Relaxed structures from a DFT study of Cu on Ga's site at the P core of the 30° Shockley partial in GaP (F-43m)

They can include metastable forms and reference structures, such as a clean host or a free molecule. Learned potentials proposed many of the starting structures, and made any amorphous part.

The defect in the dipole's cell (CuGa287P288, net moment 2 μB), relaxed in r2SCAN:
576
Lattice="20.6184 -18.908 0.9328 19.5518 18.908 -0.8187 0 0 15.4207" pbc="T T T"
P 12.014 9.04 -0.341
Ga 27.62 9.839 -0.278
P 16.533 5.896 -0.173
Ga 25.436 6.68 -0.195
P 18.737 9.031 -0.157
P 25.411 9.034 -0.201
Ga 14.258 9.818 -0.224
Ga 20.964 9.813 -0.151
P 14.285 12.186 -0.202
P 21.069 2.742 -0.062
Ga 16.593 3.539 -0.109
Ga 23.282 3.533 -0.088
P 23.222 5.89 -0.142
Ga 18.762 6.673 -0.142
P 20.965 12.169 -0.119
Ga 16.528 12.967 -0.129
Ga 23.185 12.955 -0.146
P 23.204 15.304 -0.075
Ga 14.618 0.398 0.048
P 16.591 15.33 -0.048
Ga 18.837 16.131 -0.021
P 12.465 -0.435 0.127
Ga 21.179 0.384 0.051
Ga 25.831 -2.753 0.238
Ga 12.481 -2.797 0.267
P 28.168 -6.678 0.394
Ga 10.308 -6.035 0.447
P 30.423 -3.455 0.394
Ga 30.406 -5.85 0.485
P 10.333 -3.722 0.453
P 8.067 -6.732 0.567
Ga 5.854 -2.797 0.661
Ga 32.693 -2.735 0.811
P 5.975 -0.472 0.885
Ga 3.831 0.382 0.958
P 39.641 -0.409 1.06
Ga 37.445 0.4 1.112
P 32.909 -0.375 1.193
P 4.09 2.741 1.175
Ga 6.383 3.458 1.305
P 6.401 5.855 1.348
Ga 33.196 3.627 1.428
P 33.207 5.969 1.47
Ga 8.641 6.646 1.513
P 9.134 -0.517 1.554
P 10.983 2.704 1.638
P 30.974 2.916 1.622
Ga 28.756 6.739 1.61
P 28.743 9.081 1.63
Ga 10.893 9.848 1.563
Ga 13.202 3.529 1.734
P 13.163 5.893 1.662
P 26.558 5.909 1.726
Ga 15.398 6.676 1.74
P 15.385 9.04 1.717
Ga 24.299 9.819 1.736
P 17.722 2.747 1.843
P 24.402 2.748 1.845
Ga 26.602 3.552 1.777
P 19.883 5.889 1.794
Ga 22.105 6.674 1.785
P 22.079 9.031 1.773
Ga 17.62 9.819 1.769
P 17.635 12.181 1.801
P 24.296 12.172 1.763
Ga 19.867 12.968 1.819
P 28.921 -0.394 1.947
Ga 24.534 0.391 1.947
Ga 19.943 3.531 1.853
P 19.916 15.328 1.898
Ga 22.146 16.13 1.883
P 15.645 -0.397 2.03
P 22.326 -0.405 1.98
Ga 11.252 0.365 1.964
Ga 17.855 0.392 1.992
Ga 30.978 0.64 2.031
P 18.02 -16.14 2.116
Ga 20.25 -15.348 2.091
P 20.234 -3.544 2.109
Ga 15.77 -2.755 2.129
Ga 22.457 -2.763 2.114
P 20.304 -12.985 2.166
Ga 15.876 -12.172 2.217
Ga 22.541 -12.206 2.184
P 15.871 -9.819 2.241
P 22.555 -9.84 2.207
Ga 18.094 -9.04 2.202
P 18.068 -6.683 2.185
P 24.782 -6.695 2.226
Ga 20.292 -5.903 2.174
P 13.565 -3.554 2.213
P 26.979 -3.537 2.208
Ga 24.793 -9.063 2.254
Ga 13.608 -5.911 2.256
Ga 27.018 -5.906 2.295
Ga 9.155 -2.803 2.276
Ga 29.218 -2.738 2.261
P 29.28 -9.875 2.398
Ga 11.417 -9.061 2.366
P 11.4 -6.714 2.391
P 31.532 -6.675 2.447
Ga 6.957 -5.939 2.507
Ga 33.785 -5.924 2.649
P 6.963 -3.597 2.552
Cu 7.238 0.38 2.613
P 33.838 -3.556 2.726
Ga 36.105 -2.782 2.82
P 2.732 -0.413 2.87
Ga 0.544 0.4 2.914
P 36.329 -0.418 3.02
Ga 34.155 0.396 3.095
P 7.55 2.603 3.217
P 34.261 2.772 3.316
Ga 32.101 6.733 3.419
Ga 9.75 3.446 3.488
Ga 29.86 3.705 3.548
P 9.787 5.841 3.468
P 29.861 6.023 3.538
P 12.019 9.045 3.517
Ga 12.014 6.665 3.565
Ga 14.258 9.826 3.633
Ga 27.63 9.846 3.574
P 14.347 2.744 3.704
P 27.712 2.771 3.706
P 16.527 5.889 3.683
P 23.228 5.893 3.711
Ga 18.758 6.672 3.714
Ga 25.441 6.69 3.659
P 18.74 9.033 3.698
P 25.416 9.044 3.653
Ga 20.968 9.821 3.704
P 14.278 12.196 3.658
P 20.98 12.182 3.734
Ga 16.522 12.97 3.73
Ga 23.206 12.98 3.705
P 21.073 2.744 3.79
Ga 16.581 3.528 3.751
Ga 23.283 3.535 3.766
P 16.574 15.333 3.817
P 23.26 15.34 3.777
Ga 18.816 16.13 3.837
P 19.002 -0.402 3.911
P 25.609 -0.408 3.914
Ga 14.453 0.393 3.922
Ga 21.206 0.387 3.896
Ga 27.788 0.403 3.856
P 21.343 -16.142 4.013
Ga 23.594 -15.361 4.032
Ga 19.111 -2.759 4.026
P 12.21 -0.411 4.014
Ga 16.927 -15.339 4.061
P 16.968 -12.977 4.13
P 23.65 -12.993 4.112
Ga 19.195 -12.193 4.1
P 19.203 -9.831 4.128
Ga 21.434 -9.052 4.13
P 21.413 -6.69 4.111
Ga 16.952 -5.903 4.114
Ga 23.645 -5.914 4.138
P 23.59 -3.552 4.065
P 16.898 -3.546 4.052
Ga 12.422 -2.761 4.124
Ga 25.818 -2.762 4.101
Ga 25.898 -12.219 4.18
P 25.919 -9.845 4.195
Ga 14.761 -9.044 4.18
P 14.736 -6.691 4.168
P 28.169 -6.677 4.25
P 12.546 -9.836 4.261
Ga 28.16 -9.059 4.299
Ga 10.251 -5.874 4.299
Ga 30.41 -5.86 4.342
P 10.199 -3.484 4.293
P 30.434 -3.466 4.254
P 8.059 -6.712 4.419
Ga 5.926 -2.715 4.512
P 6.173 -0.353 4.546
Ga 32.717 -2.759 4.652
Ga 3.951 0.386 4.769
P 39.575 -0.408 4.928
Ga 30.966 0.637 4.932
P 33.019 -0.41 5.009
Ga 37.381 0.402 4.993
P 4.106 2.758 5.014
Ga 6.387 3.52 5.051
P 6.4 5.893 5.18
Ga 33.202 3.624 5.268
P 33.209 5.966 5.328
P 30.985 2.9 5.426
Ga 8.646 6.657 5.352
Ga 10.894 9.853 5.418
P 10.946 2.681 5.506
P 13.152 5.876 5.521
Ga 28.75 6.746 5.49
P 28.742 9.086 5.489
Ga 13.188 3.505 5.602
Ga 26.591 3.557 5.628
P 19.885 5.889 5.648
P 26.553 5.913 5.582
Ga 15.391 6.667 5.596
Ga 22.107 6.673 5.639
P 15.383 9.033 5.57
P 22.078 9.03 5.627
Ga 17.619 9.816 5.622
Ga 24.298 9.816 5.591
P 24.289 12.169 5.621
P 17.727 2.747 5.694
P 24.393 2.748 5.702
Ga 19.948 3.53 5.706
P 17.638 12.179 5.652
Ga 19.87 12.97 5.668
P 19.922 15.33 5.743
Ga 22.151 16.139 5.716
P 15.663 -0.403 5.822
P 22.301 -0.408 5.848
P 29.021 -0.364 5.762
Ga 17.868 0.391 5.811
Ga 24.499 0.39 5.827
Ga 20.237 -15.344 5.947
P 18.003 -16.139 5.977
P 20.298 -12.982 6.022
Ga 22.534 -12.199 6.035
P 18.066 -6.684 6.045
Ga 20.29 -5.906 6.032
P 13.567 -3.561 6.029
P 20.23 -3.547 5.969
Ga 15.772 -2.76 5.966
Ga 22.451 -2.766 5.974
Ga 11.161 0.369 6.026
Ga 15.876 -12.173 6.073
P 15.87 -9.82 6.1
P 22.554 -9.834 6.062
Ga 24.792 -9.057 6.11
Ga 18.093 -9.042 6.06
P 24.785 -6.689 6.081
Ga 13.612 -5.917 6.095
P 26.99 -3.527 6.062
Ga 29.231 -2.714 6.109
Ga 11.417 -9.064 6.186
P 11.401 -6.717 6.175
Ga 27.023 -5.898 6.152
P 29.282 -9.867 6.252
P 31.53 -6.671 6.307
Ga 6.946 -5.946 6.363
P 6.939 -3.598 6.428
Ga 9.152 -2.871 6.353
Ga 33.779 -5.91 6.512
P 33.821 -3.539 6.604
Ga 7.043 0.402 6.629
Ga 36.085 -2.767 6.684
P 2.747 -0.4 6.658
Ga 0.554 0.404 6.726
P 36.241 -0.398 6.903
P 9.136 -0.583 7.039
Ga 34.036 0.438 7.028
P 7.461 2.728 7.032
P 34.233 2.795 7.186
Ga 9.75 3.454 7.35
P 9.766 5.842 7.322
Ga 32.091 6.738 7.276
Ga 29.875 3.607 7.404
P 29.874 5.959 7.384
Ga 12.007 6.66 7.42
P 12.015 9.042 7.371
Ga 27.618 9.841 7.428
P 16.534 5.896 7.538
Ga 25.436 6.68 7.519
P 25.41 9.034 7.508
Ga 14.258 9.822 7.486
P 14.283 12.192 7.508
P 14.374 2.742 7.558
P 21.068 2.741 7.648
P 27.7 2.777 7.552
Ga 16.596 3.538 7.603
Ga 23.281 3.533 7.626
P 23.222 5.89 7.569
Ga 18.764 6.675 7.569
P 18.739 9.034 7.554
Ga 20.966 9.817 7.56
P 20.968 12.176 7.591
Ga 16.527 12.97 7.58
Ga 23.19 12.964 7.562
P 23.21 15.321 7.632
P 25.653 -0.398 7.744
Ga 27.852 0.429 7.665
P 16.587 15.333 7.66
Ga 18.831 16.134 7.686
P 12.463 -0.44 7.834
P 18.963 -0.401 7.773
Ga 14.619 0.396 7.758
Ga 21.176 0.383 7.76
P 21.345 -16.139 7.859
Ga 16.91 -15.339 7.922
Ga 23.593 -15.348 7.866
P 16.881 -3.542 7.908
P 23.594 -3.549 7.919
Ga 19.098 -2.758 7.882
P 16.964 -12.978 7.988
P 23.648 -12.985 7.961
Ga 19.192 -12.194 7.958
Ga 25.896 -12.217 8.028
P 19.204 -9.833 7.984
Ga 21.434 -9.053 7.987
Ga 14.75 -9.043 8.036
P 14.722 -6.687 8.025
P 21.416 -6.691 7.966
Ga 16.942 -5.901 7.97
Ga 23.647 -5.911 7.993
Ga 12.487 -2.804 7.976
Ga 25.822 -2.754 7.953
P 12.526 -9.817 8.114
P 25.918 -9.844 8.05
P 28.167 -6.676 8.107
Ga 10.312 -6.049 8.149
P 10.339 -3.737 8.146
P 30.425 -3.457 8.113
Ga 28.16 -9.058 8.154
Ga 30.406 -5.848 8.199
P 8.065 -6.727 8.266
Ga 5.863 -2.78 8.383
Ga 32.693 -2.705 8.531
P 5.904 -0.407 8.52
Ga 3.756 0.419 8.641
P 39.622 -0.405 8.765
Ga 37.423 0.4 8.818
P 32.86 -0.353 8.922
P 4.061 2.769 8.874
Ga 6.336 3.532 8.943
P 6.387 5.898 9.043
Ga 33.165 3.616 9.15
P 33.202 5.962 9.184
Ga 8.641 6.653 9.216
P 9.204 -0.596 9.306
P 10.985 2.696 9.338
P 30.955 2.889 9.323
Ga 28.755 6.738 9.322
P 28.743 9.08 9.334
Ga 10.893 9.852 9.273
Ga 13.211 3.526 9.446
P 13.162 5.89 9.372
P 26.558 5.905 9.436
Ga 15.398 6.675 9.45
P 15.384 9.04 9.426
Ga 24.299 9.816 9.446
Ga 26.607 3.547 9.5
P 19.885 5.888 9.505
Ga 22.106 6.673 9.497
P 22.079 9.03 9.484
Ga 17.62 9.82 9.478
P 17.635 12.183 9.51
P 24.294 12.17 9.471
Ga 19.867 12.97 9.528
P 28.887 -0.393 9.615
P 17.725 2.746 9.554
P 24.403 2.746 9.557
Ga 19.946 3.53 9.565
P 19.915 15.331 9.606
Ga 22.145 16.13 9.589
P 15.65 -0.4 9.738
P 22.32 -0.407 9.691
Ga 11.298 0.371 9.69
Ga 17.86 0.391 9.702
Ga 24.526 0.388 9.663
P 18.01 -16.14 9.827
Ga 20.24 -15.345 9.799
P 20.231 -3.547 9.819
Ga 15.775 -2.758 9.838
Ga 22.454 -2.765 9.826
P 20.299 -12.984 9.877
Ga 15.869 -12.176 9.93
Ga 22.535 -12.203 9.892
P 22.552 -9.839 9.919
Ga 18.092 -9.043 9.914
P 18.066 -6.685 9.896
P 24.778 -6.695 9.938
Ga 20.291 -5.906 9.885
P 13.57 -3.559 9.92
P 26.971 -3.541 9.918
Ga 30.94 0.631 9.947
P 15.869 -9.822 9.952
Ga 24.789 -9.061 9.966
Ga 13.611 -5.917 9.965
Ga 27.013 -5.905 10.008
Ga 9.185 -2.884 9.999
Ga 29.2 -2.718 9.962
P 29.28 -9.87 10.109
Ga 11.419 -9.067 10.074
P 11.403 -6.721 10.096
P 31.532 -6.671 10.159
Ga 6.957 -5.955 10.213
P 6.97 -3.607 10.257
Ga 7.204 0.387 10.335
Ga 33.784 -5.915 10.359
P 33.838 -3.549 10.438
Ga 36.104 -2.777 10.53
P 2.725 -0.41 10.573
Ga 0.531 0.401 10.623
P 36.335 -0.417 10.734
Ga 34.148 0.371 10.82
P 7.5 2.703 10.863
P 34.252 2.76 11.029
Ga 32.098 6.734 11.132
Ga 9.78 3.436 11.196
P 9.775 5.83 11.175
P 29.86 6.025 11.249
P 12.014 9.04 11.226
Ga 29.883 3.704 11.262
Ga 12.011 6.657 11.275
Ga 14.256 9.823 11.342
Ga 27.632 9.836 11.282
P 14.351 2.741 11.415
P 27.728 2.76 11.416
P 16.527 5.889 11.393
P 23.23 5.891 11.423
Ga 18.758 6.672 11.425
Ga 25.444 6.686 11.37
P 18.739 9.033 11.408
P 25.417 9.04 11.363
Ga 20.967 9.819 11.414
P 14.278 12.193 11.366
P 20.978 12.18 11.444
Ga 16.521 12.969 11.44
Ga 23.204 12.969 11.417
P 21.076 2.743 11.502
Ga 16.585 3.528 11.461
Ga 23.287 3.532 11.479
P 16.576 15.332 11.526
P 23.254 15.33 11.484
Ga 18.818 16.13 11.548
P 19.006 -0.402 11.624
P 25.607 -0.407 11.626
Ga 14.472 0.39 11.635
Ga 21.212 0.386 11.611
Ga 27.798 0.379 11.557
P 21.335 -16.14 11.722
Ga 23.581 -15.349 11.742
Ga 19.113 -2.76 11.738
P 12.233 -0.418 11.732
Ga 16.911 -15.343 11.773
P 16.966 -12.98 11.842
P 23.645 -12.986 11.825
Ga 19.193 -12.196 11.814
P 19.202 -9.833 11.84
Ga 21.432 -9.054 11.844
P 21.412 -6.692 11.823
Ga 16.953 -5.904 11.825
P 23.587 -3.554 11.777
P 16.9 -3.547 11.764
Ga 12.436 -2.771 11.836
Ga 25.813 -2.76 11.812
Ga 25.891 -12.213 11.896
P 25.918 -9.842 11.908
Ga 14.76 -9.044 11.891
P 14.737 -6.692 11.88
Ga 23.644 -5.916 11.851
P 12.545 -9.835 11.973
Ga 28.161 -9.056 12.011
P 28.171 -6.673 11.959
Ga 10.26 -5.898 12.012
Ga 30.41 -5.842 12.049
P 10.22 -3.514 12.015
P 30.439 -3.448 11.956
P 8.062 -6.723 12.125
Ga 5.935 -2.791 12.236
P 6.178 -0.429 12.337
Ga 32.73 -2.738 12.37
Ga 31.008 0.628 12.44
Ga 3.94 0.386 12.466
P 39.589 -0.41 12.646
Ga 37.394 0.401 12.704
P 4.095 2.75 12.721
P 33.058 -0.411 12.764
Ga 6.36 3.509 12.803
P 6.399 5.882 12.89
Ga 33.191 3.622 12.977
P 33.211 5.966 13.038
P 30.995 2.874 13.136
Ga 8.646 6.65 13.069
Ga 10.892 9.853 13.128
P 10.945 2.673 13.219
P 13.15 5.874 13.232
Ga 28.754 6.744 13.2
P 28.742 9.084 13.203
Ga 13.19 3.504 13.31
Ga 26.605 3.55 13.329
P 26.557 5.908 13.293
Ga 15.39 6.666 13.305
Ga 22.107 6.671 13.348
P 15.381 9.032 13.28
P 22.077 9.027 13.338
Ga 17.618 9.815 13.333
Ga 24.297 9.81 13.301
P 24.288 12.161 13.333
P 17.728 2.747 13.405
P 24.403 2.747 13.415
Ga 19.948 3.53 13.417
P 19.885 5.888 13.358
P 17.637 12.177 13.362
Ga 19.87 12.968 13.38
Ga 22.156 16.131 13.433
P 15.67 -0.403 13.537
P 29.072 -0.342 13.458
Ga 17.873 0.391 13.523
Ga 24.515 0.389 13.543
P 19.924 15.329 13.453
P 22.311 -0.406 13.566
P 18.006 -16.139 13.686
Ga 20.239 -15.346 13.663
P 20.3 -12.984 13.735
Ga 20.291 -5.904 13.744
P 13.571 -3.562 13.747
P 20.231 -3.545 13.682
Ga 15.775 -2.76 13.679
Ga 22.454 -2.764 13.686
Ga 11.17 0.358 13.731
Ga 15.876 -12.172 13.783
Ga 22.536 -12.201 13.755
P 15.871 -9.818 13.812
P 22.555 -9.837 13.776
Ga 24.795 -9.061 13.827
Ga 18.093 -9.041 13.772
P 18.066 -6.683 13.757
P 24.787 -6.692 13.794
Ga 13.613 -5.917 13.807
P 26.995 -3.524 13.768
Ga 29.23 -2.684 13.803
Ga 11.417 -9.064 13.9
P 11.402 -6.718 13.896
Ga 27.024 -5.894 13.86
P 29.281 -9.873 13.961
P 31.53 -6.67 14.013
Ga 6.952 -5.974 14.078
P 6.952 -3.637 14.147
Ga 9.158 -2.887 14.063
Ga 33.781 -5.917 14.222
P 33.83 -3.55 14.311
Ga 36.093 -2.769 14.397
P 2.786 -0.411 14.38
Ga 0.582 0.398 14.444
Ga 7.071 0.371 14.417
P 36.279 -0.404 14.626
P 9.167 -0.602 14.718
Ga 34.085 0.434 14.714
P 7.465 2.706 14.752
P 34.246 2.794 14.89
P 9.765 5.836 15.035
Ga 32.094 6.741 14.981
Ga 9.754 3.445 15.072
Ga 29.892 3.604 15.083
P 29.879 5.958 15.099
Ga 12.005 6.658 15.131
P 14.372 2.744 15.268
P 27.715 2.779 15.265
Ga 27.897 0.432 15.352
P 18.965 -0.399 15.486
P 25.687 -0.395 15.464
P 21.355 -16.144 15.572
Ga 23.607 -15.366 15.601
Ga 16.919 -15.337 15.632
P 16.882 -3.54 15.622
P 23.601 -3.545 15.63
Ga 19.099 -2.756 15.594
P 16.968 -12.976 15.698
P 23.656 -12.999 15.676
Ga 19.195 -12.193 15.67
P 19.206 -9.831 15.695
Ga 21.436 -9.051 15.699
Ga 14.75 -9.04 15.747
P 14.722 -6.684 15.738
P 21.419 -6.688 15.677
Ga 16.942 -5.899 15.682
Ga 23.651 -5.908 15.703
Ga 25.907 -12.242 15.758
P 25.923 -9.861 15.765
P 12.527 -9.814 15.828
Ga 28.161 -9.063 15.866
